r2SCAN gives Hf2Mn3Fe (R-3m, rhombohedral) a bulk elastic modulus of 106 GPa.